With r2SCAN+rVV10, we obtain for a gain peak (mostly the umbrella of CH3 bonded to N) in the infrared difference spectrum (after less before, reacting groups only, field normal to the surface, 20 cm-1 line width) of the step Hf(NMe2)4 → Hf(NMe2)3* + NMe2* on clean AlN(10-10) slab (simulation cell of 0.9 nm²) (remark: not checked against measurements; the product may have lower forms) an infrared intensity gained (per cell, as that of one line of the same height) of 4.4 km/mol.
Calculations on the band of the O-H stretch of OH bonded to Ga (the lower in wavenumber of 2 such; one mode per cell) at the reacting site after the step O-GaMe2* + H2O → O-GaMe(OH)* + CH4 (earlier: GaMe3 binds at O-H and loses Me as CH4) on OH-terminated amorphous InGaZnO4 (6.9 OH nm⁻²) (simulation cell of 1.2 nm²) with rev-vdW-DF2 (remark: not checked against measurements; one small patch, and a learned potential made the glass; the product may have lower forms) yield an infrared intensity (per cell, field normal to the surface) of 6.3 km/mol.
Calculations on the aqueous cleavage of the Si-O bond of Si-OH at a bridgehead of the cage Si(OSiH2O)3SiH (a cluster model of SiO2) by OH⁻ (3 further explicit waters, etchant at 1 mol/L, associative path) with ωB97M-V/C-PCM//B3LYP-D4 (remark: this method missed its lab check) yield a Gibbs energy of the reactant complex relative to the separated reactants (25 °C) of -18.1 kJ/mol, a Gibbs energy of the first transition state relative to the separated reactants (Si-O forms and H transfer, 25 °C) of 43.5 kJ/mol, a Gibbs energy of the intermediate relative to the separated reactants (adduct, 25 °C) of -1.3 kJ/mol, a Gibbs energy of the second transition state relative to the separated reactants (Si-O breaks, 25 °C) of 48.8 kJ/mol and a Gibbs energy of the product complex relative to the separated reactants (25 °C) of -18.8 kJ/mol.
With r²SCAN, we obtain for an oxygen vacancy (V_O) in the vicinity of the β-Ga2O3(-201)/amorphous Al2O3 interface (β-Ga2O3, d = 6.0 Å from interface 1) (remark: one site in one model; shallow levels aren't counted) a stable charge with the Fermi level at the VBM of β-Ga2O3 of 2 e and a stable charge with the Fermi level at the CBM of β-Ga2O3 of 0.00 e.
Calculations on the gas-phase ligand exchange Cu(P(CH3)3)(acac) + Al(CH3)3 → Cu(P(CH3)3)(CH3) + Al(acac)(CH3)2 (acac: acetylacetonate) with ωB97M-V//ωB97X-D3(BJ) (remark: not checked against measurements; a far lower saddle may exist) yield an activation enthalpy at 298 K (from separated reactants, singlet path) of -38.4 kJ/mol.
Calculations on one impact of a neutral 25 eV Xe atom on initially clean buckled-dimer Si(100)-p(2×2) with 13.5 F atoms added per nm² (incident along the surface normal, on a trajectory passing 0.72 Å from the F atom 1.0 Å above the top and 1.81 Å from the Si atom 0.2 Å below the top, substrate at 0 K) with r2SCAN molecular dynamics (remark: not checked against measurements; a longer run might end differently; one trajectory, not a mean) yield a number of the slab's bonds left broken (between the atoms that remain, after relaxing) of 3 and a number of new bonds in the slab (between the atoms that remain, after relaxing) of 3.
With r2SCAN ΔSCF on r2SCAN+rVV10 geometries, we obtain for a C atom (bonded to 3 H and C; one of 2 alike) of intact adsorbed iPrOH on pristine MgO(100) (adsorption density 0.71 nm⁻²) a core-level C 1s binding energy (from the vacuum level of the adsorbate-free surface, calibrated to one measured line) of 289.82 eV.
With HSE, we obtain for F on O's site next to Zr on Hf's site in HfO2 (space group Pca21) (charge 0, spin 1/2, on the O site with 3 Hf at a mean 2.10 Å, about C1 symmetry, nucleus: Zr with 6 O at 2.10 to 2.38 Å and 1 F at 2.21 Å, part of the defect and with the most spin) (remark: hardly checked against measurements for such a metal; much of the isotropic part may be the PAW potential's error; the isotropic part is numerically unsure by about 3 MHz; the electron may be partly the host's own; the orbital term is left out, and may be large; the isotropic part lacks core polarization) a principal ⁹¹Zr hyperfine value (smallest in size) of 65.3 MHz, a principal ⁹¹Zr hyperfine value (middle in size) of 94.9 MHz and a principal ⁹¹Zr hyperfine value (largest in size) of 124 MHz.
With rev-vdW-DF2//r2SCAN+rVV10, we obtain for the reaction NH3(g) → NH2* + H* (dissociative adsorption) at the two atoms of one dimer (bare C and bare C) on 2×1-reconstructed diamond(001) surface, otherwise fully H-terminated (surface supercell of 1.01 nm²) (remark: r2SCAN+rVV10 missed its lab check on barriers) an activation barrier (from the adsorbed state) of 0.53 eV, a transition-state energy (relative to the separated reactants) of 0.31 eV and a reverse barrier of 3.02 eV.
Calculations on substitutional Mn on the Al site at the Σ5(210)[001] symmetric tilt grain boundary of CsCl-type RuAl (boundary loaded with 0.84 solute atoms per nm²) with r2SCAN + Landauer transport (remark: this method missed its lab check on pure metals' clean boundaries; what a magnetic solute adds depends strongly on the functional; may not be converged) yield a specific resistance of one spin channel alone (spin up) of 3.75 fΩ m² and a specific resistance of one spin channel alone (spin down) of 3.77 fΩ m².
With RPBE//r2SCAN+rVV10, we obtain for the reaction CBr4(g) → CBr3* + Br* (dissociative adsorption; CBr3 goes to the P atom and Br to the In atom) at two bonded surface atoms (bare In and bare P) on InP(110) surface without adsorbates (surface supercell of 1.47 nm²) (remark: not checked against measurements) an adsorption energy before reaction (negative if bound) of 0.10 eV and a reaction energy (from the separated reactants to the product) of -1.17 eV.
With harmonic transition-state theory on r2SCAN+rVV10//rev-vdW-DF2, we obtain for the reaction MoH2(EtCp)2* → MoH2(EtCp)* + (EtCp)* on Mo(110) precovered with 9.1 H per nm² (A = 1.75 nm²) (remark: the same calculation in rev-vdW-DF2 missed its lab check on clean surfaces' barriers; only an estimate, as no saddle converged; may be too fast, as any rise to the separated fragments isn't counted) a log10 of the reaction probability per collision from the gas (300 °C, if the layer doesn't block it) of 0.0.
With transition-state theory on PBEsol, we obtain for a single gold atom on the (0001) face of zirconium (remark: the same calculation in r2SCAN+rVV10 missed its lab check on barriers; only a scale, as the barrier is under 3 kT) a rate per path of hopping in the easiest direction (250 °C) of 8.9e+10 s⁻¹ and a rate per path of hopping in the easiest direction (400 °C) of 1.7e+11 s⁻¹.
With r2SCAN+rVV10, we obtain for free-standing SnO2 in the rutile structure (P42/mnm, (110) slab, thickness = 6 cation layers) (p(2×1), clean surfaces, 2 Al on Sn sites plus 1 O vacancy per 43 Å², dopants one cation layer below the surface) (remark: not checked against measurements; the k-mesh can miss a band edge) an ionisation energy (face near the dopants) of 7.77 eV, an ionisation energy (far face) of 7.71 eV, an electron affinity (face near the dopants) of 6.45 eV, an electron affinity (far face) of 6.39 eV and a computed band gap (counting any surface states) of 1.32 eV.
Calculations on the reaction Ni(CH2CHCH2)* → Ni(CH2CCH2)* + H* on Ni-terminated δ-Ni2Si(100) (axes b < a < c) precovered with 8.6 SiCl per nm² (1.05 nm² cell) with RPBE//rev-vdW-DF2 (remark: an adsorbed state may be short-lived; the layer has a lower arrangement that the search missed; counts from the reactant's rearranged layer; the top may be too high, as its layer is in a higher form than the reactant's; a lower path may have been missed; no saddle, and the path may rise further) yield an energy of the proposed path's top above the separately adsorbed products of 2.75 eV.
With ωB97M-V/SMD//B3LYP-D4 with no outer waters and a literature proton hydration energy, we obtain for the dissociation of [Sn(C2H6O7P2)(OH)(H2O)]⁻ into [Sn(C2H4O7P2)(H2O)2]²⁻ and H⁺ in water (ligand, in any protonation state: 1-hydroxyethane-1,1-diphosphonate) (remark: this method missed its lab check; the method's mean absolute error on like measurements is 4.1 log units) a pKa at 25 °C of 7.0 and a standard Gibbs energy of reaction at 25 °C of 40.0 kJ/mol.
With r²SCAN, we obtain for an O atom (bonded to 3 In and 1 Zn; 3.31 Å from the defect) at interstitial H (charge -1; as H on metal; nearest metals Zn at 1.6 Å, In at 1.9 Å, Ga at 3.4 Å, Zn at 3.5 Å and Zn at 3.5 Å) in In-Ga-Zn oxide (amorphous, 2:1:2 metal atomic ratio) (remark: such values missed their lab check; a learned potential made the glass; usually not the lowest form at this charge) a quadrupole coupling C_Q of ¹⁷O of -2.68 MHz and a field-gradient asymmetry η of 0.72.
Calculations on a Ga atom (bonded to 4 O at 1.83 to 1.90 Å) in a-InGaO (In:Ga = 2:1) (pristine, quenched model 3) with HSE06 on r2SCAN geometries (remark: such values missed their lab check; a learned potential made the glass) yield a quadrupole coupling C_Q of ⁷¹Ga of -18.7 MHz.
Calculations on gaseous Fe(CO)3(py)⁻ (doublet, anion of: tricarbonyl(pyridine)iron) with ωB97X-D3(BJ) yield a Fe-C distance (center to ligand) of 1.816 Å, a Fe-N distance of 1.944 Å, a smallest C-Fe-C angle of 98 degrees, a largest C-Fe-C angle of 101 degrees, a smallest C-Fe-N angle of 113 degrees and a largest C-Fe-N angle of 121 degrees.
With HSE06 ΔSCF, we obtain for an Al atom (bonded to 1 F at 1.78 Å and 4 O at 1.79 to 2.04 Å; bonded to the added F; 2.8 Å into the amorphous Al2O3 from the interface) at a regular As-As bond with added F (charge -1; 0.2 Å into the In0.5Ga0.5As from the interface) in a stack of Al2O3 on As-terminated In0.5Ga0.5As(001) (remark: atoms' shifts narrowly missed their lab check; one small model of the interface; the alloy is an ordered stand-in; the passivant doesn't stay bonded at the defect; the frozen core made Al's shifts 12% off in test molecules) a core-level Al 2p binding-energy shift (relative to the same atom without the defect) of -0.47 eV.
With HSE, we obtain for Y on Hf's site in HfSiO4 (space group I41/amd) (charge 0, spin 1/2, about C1 symmetry, nucleus: Y with 8 O at 2.21 to 2.39 Å, part of the defect, 4.8 Å from the atom with the most spin) (remark: the defect's images may have set the spin's place; the isotropic part lacks core polarization) a principal ⁸⁹Y hyperfine value (smallest in size) of -1.15 MHz, a principal ⁸⁹Y hyperfine value (middle in size) of -1.16 MHz and a principal ⁸⁹Y hyperfine value (largest in size) of -3.38 MHz.
Calculations on wurtzite Al0.67Sc0.33N(0001) sandwiched between short-circuited Ru(0001) electrodes (8 cation planes thick, ordered alloy with zigzag chains of the rarer cation, hcp Ru strained to fit the film, abrupt single-domain model, with 1 N added for each outermost cation at its top interface, polarized away from the top interface, at the interface that the polarization points away from) with r2SCAN+rVV10 (remark: not checked against measurements) yield a distance from the film's outermost cations to the electrode's first plane of 3.51 Å, a buckling of the electrode's first plane of 0.21 Å, a Bader charge of the nearer half of the electrode of 6.37 e/nm², a mean Bader charge of the film's outermost N of -1.19 e and a greatest height of the film's N beyond its outermost cations of 2.45 Å.
Calculations on the decomposition of Si3H8* to SiH3SiHSiH3* + H* over silicon-terminated tetragonal MoSi2(112) with preadsorbed bromine (6.5 atoms/nm²) (A = 1.24 nm²) with rev-vdW-DF2 (remark: not checked against measurements; the surface itself rearranges; the layer rearranges into a higher form than its reference, and a lower one may exist; the layer has a lower arrangement that the search missed) yield a reaction energy (each species adsorbed separately) of -0.02 eV.
Calculations on aqueous-phase rupture of the Si–O linkage by H2O, facilitated by H3PO4, in hafnium silicate modeled as the cluster SiF3-OHf(OH)3 (3 extra explicit H2O, [etchant] = 1 M, associative pathway) with LC-ωPBE-D3(BJ)/SMD//B3LYP-D4 (remark: this method missed its lab check; the metal has fewer neighbors than in many solids, so may react far more easily than its film; the metal may hold too few waters; forms with a further bridge, which can be much lower, were left out) yield a Gibbs energy barrier at 25 °C (largest rise from the reactants or any minimum reached first, even off the path) of 52.9 kJ/mol and a log10 of the Eyring rate per bond in s⁻¹ (25 °C, 1 mol/L of etchant) of 3.5.
Calculations on the Ir_{In} defect in bixbyite indium(III) oxide (charge +2, spin 1, on the In site with 6 O at a mean 2.18 Å, about Ci symmetry, nucleus: Ir with 6 O at 1.90 to 2.02 Å, part of the defect and with the most spin) with PBEsol on HSE06 geometries yield a net spin on the atom (in its Voronoi cell) of 1.040 electrons.
Calculations on thermal ALD of CoAl on Al/Co-terminated CoAl(110) from Co(tmeda)Cl2, then AlH3(N(CH3)3) (doses: 10 Pa for 2 s then 100 Pa for 10 s, with 5 s purges, tmeda: tetramethylethylenediamine) with a mean-field microkinetic model on rev-vdW-DF2 (worse than guessing on published processes) (remark: this model missed its lab check; the model has no sink for the precursor's carbon, so any that stays limits growth; by-products leave only because the model's crowding weakens their binding; the cycles deposit an excess of the co-reactant's metal, with solid AlN favoured; the co-reactant alone keeps depositing its own metal) yield a net Al growth per cycle (100 °C) of 740000 atoms/nm², a net Co growth per cycle (100 °C) of 0.00 atoms/nm², a net Al growth per cycle (200 °C) of 9600 atoms/nm² and a net Co growth per cycle (200 °C) of 0.039 atoms/nm².
Calculations on the aqueous reaction of water with the Sc2O3 model cluster ScCl2(H2O)-OSc(OH)2(H2O) that breaks the Sc–O bond (hydrolysis in pure water, 3 additional explicit water molecules) with ωB97M-V/SMD//B3LYP-D4 (remark: this method missed its lab check; the change with temperature is unreliable; the metal has fewer neighbors than in many solids, so may react far more easily than its film; the metal may hold too few waters; ωB97M-V's barriers on metals are below measured ones; forms with a further bridge, which can be much lower, were left out) yield a Gibbs energy barrier at 80 °C (largest rise from the reactants or any minimum reached first) of 62.3 kJ/mol, a log10 of the Eyring rate per bond in s⁻¹ (80 °C, in pure water) of 3.7, a Gibbs energy barrier at 160 °C (largest rise from the reactants or any minimum reached first) of 65.3 kJ/mol and a log10 of the Eyring rate per bond in s⁻¹ (160 °C, in pure water) of 5.1.
Calculations on the (101) surface of NbAl3 (space group I4/mmm) (D022 structure, 17.5 Å slab, relaxed in the 1×1 cell, cut between atomic planes 0.87 Å apart, with Al outermost on both sides, on one of the slab's two faces, for the outermost Al atom) with r²SCAN (remark: r2SCAN probably overstates the clean faces' magnetism) yield a shortest Al-Al distance (the lower of its 2 distinct values) of 2.635 Å and a shortest Al-Al distance (the higher of its 2 distinct values) of 2.664 Å.
Calculations on ruthenium (Ru) (space group Fm-3m) (compressive loading in the [100] direction, uniaxial stress state) with r²SCAN (remark: run without spin, though a magnetic state lies lower at the highest stress) yield a volume change (at 0.8% compressive strain) of -0.3 %, a volume change (at 2% compressive strain) of -0.7 %, a volume change (at 4% compressive strain) of -1.3 %, a volume change (at 6% compressive strain) of -2.0 % and a volume change (at 8% compressive strain) of -2.5 %.
With r2SCAN+rVV10, we obtain for initially bare NiAl(110), after adsorbing 8.7 O per nm² (0.92 nm² cell) (remark: a rebuilt layer, which a real surface needn't reach) a number of broken back bonds in the cell of 44.
Calculations on a V_{Al}-Hf_{Al} pair in theta-aluminum oxide (charge -1, spin 1/2, on the Al site with 4 O at a mean 1.77 Å and the Al site with 6 O at a mean 1.93 Å, about Cs symmetry, nucleus: O with 2 Al at 1.89 to 1.90 Å, with the most spin) with r2SCAN on HSE06 geometries yield a quadrupole coupling eQVzz/h of ¹⁷O of -14.8 MHz and a net spin on the atom (in its Voronoi cell) of 0.862 electrons.
With PBE0-D3(BJ)/SMD//B3LYP-D4, we obtain for the reaction of aqueous HF2⁻ with Si(SiH3)3-Cl (a cluster model of Si after halogen etching) that breaks the Si-Cl bond (2 extra explicit H2O, [etchant] = 1 M, associative pathway) (remark: this method missed its lab check; rough, as its top isn't a saddle) a Gibbs energy barrier at 25 °C (largest rise from the reactants or any minimum reached first) of 26.0 kJ/mol and a log10 of the Eyring rate per bond in s⁻¹ (25 °C, 1 mol/L of etchant) of 8.2.